At the r2SCAN level, Y2Cr2C3 (C2/m) shows a largest spin moment within a sphere of 0.78 μB.
According to r2SCAN+U, K$_3$Zn$_2$NiF$_9$ (#164) has a largest spin moment within a sphere of 1.75 μB.
At the r2SCAN+rVV10 level, Tl$_3$Bi$_2$NpSe$_6$ (#12) shows a largest spin moment within a sphere of 3.72 μB.
At the r2SCAN level, Ti$_2$VSb (#40) shows a largest spin moment within a sphere of 1.47 μB and a best other order less best altermagnet of -64 meV per magnetic atom.
At the r2SCAN+U level, perovskite CdVO$_3$ (#62) shows a largest spin moment within a sphere of 0.79 μB, a mean spin splitting in the top 1 eV of filled states of 0.015 eV, a mean spin splitting in the bottom 1 eV of empty states of 0.008 eV and a best other order less best altermagnet of 6.7 meV per magnetic atom.
At the r2SCAN+U level, Ac2CoSnO6 (C2/m) shows a largest spin moment within a sphere of 2.61 μB.
At the r2SCAN level, post-perovskite CaIrO$_3$ shows a largest spin moment within a sphere of 0.41 μB and a best other order less best altermagnet of -25 meV per magnetic atom.
According to r2SCAN, Ta$_5$FeRu$_6$ (#71) has a largest spin moment within a sphere of 2.97 μB.
According to r2SCAN, Y$_4$Fe$_3$B$_6$ (#12) has a largest spin moment within a sphere of 3.02 μB.
At the r2SCAN level, Ni$_3$Co$_2$Te$_8$ (#12) shows a largest spin moment within a sphere of 0.68 μB.
At the r2SCAN level, MoCr$_2$Pt$_8$ (#12) shows a largest spin moment within a sphere of 3.04 μB.
According to r2SCAN+U, K$_4$PbPu$_3$O$_{12}$ (#148) has a largest spin moment within a sphere of 1.97 μB.